DFT-PBEsol predicts that a (11-20)-oriented surface of Na2CdSTe in P3m1 (9.1 Å thick layer) has an ionisation energy of 4.65 eV.